Calculated properties

We ran HSE06 on europium hydride chloride (space group P4/nmm) and found that its magnetic moment is 2.3 μB/atom.